First-principles data

MgCdS2 (space group P1) was studied in r2SCAN shifted to the HSE06 gap, where its refractive index at 589 nm in a direction 38° from the a axis equals 2.24, its index of refraction at 589 nm for light polarized 32° from the c-axis equals 2.28 and its 589 nm refractive index along an indicatrix axis inclined at 38° to b equals 2.33. monoclinic RbAgScBr<sub>5</sub> (rubidium silver scandium bromide) (space group C2/c) was studied in r2SCAN+rVV10 shifted to the HSE06 gap, where its refractive index at 589 nm in a direction 30° from the a axis equals 1.93, its index of refraction at 589 nm for light polarized 47° from the c-axis equals 1.98 and its RI at 589 nm (along b) equals 1.99. In the lab, CaCo(AsO4)(OH) (P212121) shows a refractive index of 1.777 (cobaltaustinite, at 589 nm, least principal value) and a refractive index of 1.802 (at 589 nm, greatest principal value). cobaltaustinite (CaCo(AsO<sub>4</sub>)(OH)) was studied in r2SCAN+U shifted to the HSE06 gap, where its index of refraction along a at a wavelength of 589 nm equals 1.83, its RI at 589 nm (along b) equals 1.80 and its index of refraction for c-polarized light (589 nm) equals 1.83. Within r2SCAN+rVV10 shifted to the HSE06 gap, triclinic C<sub>15</sub>H<sub>10</sub>ClNO<sub>4</sub>S (space group P-1) is found to have a refractive index at 589 nm in a direction 38° from the a axis of 1.59, an index of refraction at 589 nm for light polarized 4° from the c-axis of 1.96 and a 589 nm refractive index along an indicatrix axis inclined at 39° to b of 2.40. Within r2SCAN+U shifted to the HSE06 gap, orthorhombic La<sub>3</sub>FeO<sub>6</sub> (lanthanum iron oxide) (space group Cmc2<sub>1</sub>) is found to have an index of refraction along a at a wavelength of 589 nm of 2.03, a RI at 589 nm (along b) of 2.03 and an index of refraction for c-polarized light (589 nm) of 2.05. orthorhombic AgScSnS<sub>4</sub> (silver scandium tin sulfide) (space group Imma) was studied in r2SCAN shifted to the HSE06 gap, where its index of refraction along a at a wavelength of 589 nm equals 2.89, its RI at 589 nm (along b) equals 2.95 and its index of refraction for c-polarized light (589 nm) equals 3.01. Within r2SCAN shifted to the HSE06 gap, tetragonal Rb<sub>2</sub>NaZrOF<sub>5</sub> (space group I4mm) is found to have a n<sub>o</sub>(589 nm) of 1.50 and an index of refraction for c-polarized light (589 nm) of 1.59. Within r2SCAN shifted to the HSE06 gap + SOC, orthorhombic RbTlAu<sub>2</sub>I<sub>4</sub> (rubidium thallium gold iodide) (space group I222) is found to have an index of refraction along a at a wavelength of 589 nm of 2.56, a RI at 589 nm (along b) of 2.51 and an index of refraction for c-polarized light (589 nm) of 2.30. Within r2SCAN+rVV10 shifted to the HSE06 gap, trigonal AgHgNpCl<sub>6</sub> (silver mercury neptunium chloride) (space group P312) is found to have a n<sub>o</sub>(589 nm) of 2.47 and an index of refraction for c-polarized light (589 nm) of 2.74. Within r2SCAN shifted to the HSE06 gap + SOC, monoclinic BiScS<sub>3</sub> (bismuth scandium sulfide) (space group P2<sub>1</sub>/m) is found to have a refractive index at 589 nm in a direction 25° from the a axis of 3.06, a RI at 589 nm (along b) of 3.41 and an index of refraction at 589 nm for light polarized 40° from the c-axis of 3.54. Within r2SCAN+rVV10 shifted to the HSE06 gap, triclinic C<sub>10</sub>H<sub>9</sub>Cl<sub>2</sub>N<sub>3</sub>O<sub>5</sub> (space group P-1) is found to have a refractive index at 589 nm in a direction 11° from the a axis of 1.59, a 589 nm refractive index along an indicatrix axis inclined at 18° to b of 2.01 and an index of refraction at 589 nm for light polarized 39° from the c-axis of 2.44. triclinic C<sub>26</sub>H<sub>18</sub>Cl<sub>2</sub>N<sub>2</sub>Pd (space group P-1) was studied in r2SCAN+rVV10 shifted to the HSE06 gap, where its refractive index at 589 nm in a direction 37° from the a axis equals 1.69, its 589 nm refractive index along an indicatrix axis inclined at 25° to b equals 2.19 and its index of refraction at 589 nm for light polarized 32° from the c-axis equals 2.49. Within r2SCAN+rVV10 shifted to the HSE06 gap, K2CdSnCl6 (space group R3) is found to have a n<sub>o</sub>(589 nm) of 1.95 and an index of refraction for c-polarized light (589 nm) of 1.92. monoclinic V(SO<sub>4</sub>)<sub>2</sub> (space group C2/m) was studied in r2SCAN+U+rVV10 shifted to the HSE06 gap, where its RI at 589 nm (along b) equals 1.68, its refractive index at 589 nm in a direction 21° from the a axis equals 2.05 and its index of refraction at 589 nm for light polarized 12° from the c-axis equals 2.16. Within r2SCAN+rVV10 shifted to the HSE06 gap, monoclinic In(NH<sub>3</sub>)<sub>2</sub>F<sub>3</sub> (space group C2/m) is found to have an index of refraction at 589 nm for light polarized 17° from the c-axis of 1.50, a RI at 589 nm (along b) of 1.50 and a refractive index at 589 nm in a direction 23° from the a axis of 1.52. rhombohedral Sr<sub>4</sub>P<sub>2</sub>IBr (space group R-3m) was studied in r2SCAN+rVV10 shifted to the HSE06 gap, where its n<sub>o</sub>(589 nm) equals 2.54 and its index of refraction for c-polarized light (589 nm) equals 2.48. orthorhombic CsZnNpS<sub>3</sub> (cesium zinc neptunium sulfide) (space group Cmcm) was studied in r2SCAN+rVV10 shifted to the HSE06 gap, where its index of refraction along a at a wavelength of 589 nm equals 2.66, its RI at 589 nm (along b) equals 2.22 and its index of refraction for c-polarized light (589 nm) equals 2.48. Within r2SCAN+U shifted to the HSE06 gap, monoclinic Co<sub>2</sub>Ge<sub>3</sub>O<sub>8</sub> (space group C2/m) is found to have a refractive index at 589 nm in a direction 33° from the a axis of 1.91, an index of refraction at 589 nm for light polarized 22° from the c-axis of 1.95 and a RI at 589 nm (along b) of 1.96. Ni2CoV2O8 (space group Cmce) was studied in r2SCAN+U shifted to the HSE06 gap, where its index of refraction along a at a wavelength of 589 nm equals 2.38, its RI at 589 nm (along b) equals 2.34 and its index of refraction for c-polarized light (589 nm) equals 2.37. monoclinic Pm<sub>5</sub>Re<sub>2</sub>O<sub>12</sub> (promethium rhenium oxide) (space group C2/m) was studied in r2SCAN shifted to the HSE06 gap, where its 589 nm refractive index along an indicatrix axis inclined at 35° to b equals 2.14, its index of refraction at 589 nm for light polarized 20° from the c-axis equals 2.17 and its refractive index at 589 nm in a direction 33° from the a axis equals 2.31. MnGa2Se3S (space group P1) was studied in r2SCAN shifted to the HSE06 gap, where its index of refraction at 589 nm for light polarized 13° from the c-axis equals 2.60, its refractive index at 589 nm in a direction 22° from the a axis equals 2.63 and its 589 nm refractive index along an indicatrix axis inclined at 40° to b equals 2.64. tetragonal InAsO<sub>4</sub> (space group I4<sub>1</sub>/amd) was studied in r2SCAN shifted to the HSE06 gap, where its n<sub>o</sub>(589 nm) equals 1.86 and its index of refraction for c-polarized light (589 nm) equals 1.97. Within r2SCAN shifted to the HSE06 gap + SOC, trigonal Ca<sub>6</sub>N<sub>3</sub>IF<sub>2</sub> (space group P-3m1) is found to have a n<sub>o</sub>(589 nm) of 2.23 and an index of refraction for c-polarized light (589 nm) of 2.27. Within r2SCAN+rVV10 shifted to the HSE06 gap, tetragonal Cs<sub>5</sub>AuPoO<sub>2</sub> (space group P4/mmm) is found to have a n<sub>o</sub>(589 nm) of 1.99 and an index of refraction for c-polarized light (589 nm) of 2.14. tetragonal ScHfWO<sub>6</sub> (scandium hafnium tungsten oxide) (space group P4<sub>2</sub>nm) was studied in r2SCAN+U shifted to the HSE06 gap, where its n<sub>o</sub>(589 nm) equals 2.36 and its index of refraction for c-polarized light (589 nm) equals 2.42. Within r2SCAN+rVV10 shifted to the HSE06 gap, tetragonal CsYSe<sub>4</sub> (cesium yttrium selenide) (space group P4/nbm) is found to have a n<sub>o</sub>(589 nm) of 3.03 and an index of refraction for c-polarized light (589 nm) of 2.35. triclinic Tb<sub>2</sub>Co(SO<sub>4</sub>)<sub>2</sub>(TeO<sub>3</sub>)<sub>2</sub> (space group P-1) was studied in r2SCAN+U shifted to the HSE06 gap, where its index of refraction at 589 nm for light polarized 30° from the c-axis equals 1.79, its 589 nm refractive index along an indicatrix axis inclined at 55° to b equals 1.86 and its refractive index at 589 nm in a direction 23° from the a axis equals 1.88. monoclinic KTl<sub>2</sub>BrF<sub>2</sub> (space group P2<sub>1</sub>/m) was studied in r2SCAN+rVV10 shifted to the HSE06 gap, where its index of refraction at 589 nm for light polarized 32° from the c-axis equals 2.01, its RI at 589 nm (along b) equals 2.07 and its refractive index at 589 nm in a direction 48° from the a axis equals 2.17. Within r2SCAN shifted to the HSE06 gap, orthorhombic CsNpNbO<sub>6</sub> (cesium neptunium niobium oxide) (space group Imma) is found to have an index of refraction along a at a wavelength of 589 nm of 2.24, a RI at 589 nm (along b) of 2.19 and an index of refraction for c-polarized light (589 nm) of 2.19. Within r2SCAN+rVV10 shifted to the HSE06 gap, trigonal Hg<sub>2</sub>MnTe<sub>3</sub> (mercury manganese telluride) (space group P3m1) is found to have a n<sub>o</sub>(589 nm) of 3.45 and an index of refraction for c-polarized light (589 nm) of 3.83. Within r2SCAN shifted to the HSE06 gap, rhombohedral Ba<sub>4</sub>Ta<sub>2</sub>WO<sub>12</sub> (barium tantalum tungsten oxide) (space group R3m) is found to have a n<sub>o</sub>(589 nm) of 2.17 and an index of refraction for c-polarized light (589 nm) of 2.08. K2TeI6 (space group P21/c) was studied in r2SCAN+rVV10 shifted to the HSE06 gap, where its refractive index n for 589 nm light polarised nearly normal to the b–c plane equals 3.05, its RI at 589 nm (along b) equals 3.05 and its index of refraction at 589 nm for light polarized 5° from the c-axis equals 3.10.